We ran rev-vdW-DF2 on the reaction MoO2(acac)2* + O* → MoO2(CH3C(O)CHC(CH2)O)(acac)* + OH* on Mo(321) (acac: acetylacetonate) (remark: this method puts whole depositions too far uphill) and found that its energy of reaction with all species adsorbed separately is -1.14 eV. When the reaction [C4H8O3P]H* + RuO4 → [C4H8O3P]ORuO2(OH)* at a full inhibitor layer of butylphosphonic acid (bound by BuPO3H2 → PC4H10O3* + ½ H2; 5.7 per nm²) on clean Ru(0001) (lateral cell area: 1.57 nm²) is calculated with rev-vdW-DF2//r2SCAN+rVV10 (remark: not checked against measurements; the adsorbed precursor is ionized, so this holds only at about one per cell; the reference layer relaxed to a lower form), the energy barrier with respect to the adsorbed state is 1.41 eV.